{"formula": "Kr–La pair (neutral atoms, isolated)", "case": "lowest electronic state found, relative to the separated-atom limit", "xc": "scalar-relativistic LDA", "remark": "not checked against measurements", "energy relative to the separated atoms at R = 2.4 Å [eV]": 1.257, "energy relative to the separated atoms at R = 2.6 Å [eV]": 0.404, "energy relative to the separated atoms at R = 2.8 Å [eV]": 0.051, "energy relative to the separated atoms at R = 3 Å [eV]": -0.071, "energy relative to the separated atoms at R = 3.25 Å [eV]": -0.098, "energy relative to the separated atoms at R = 3.5 Å [eV]": -0.089}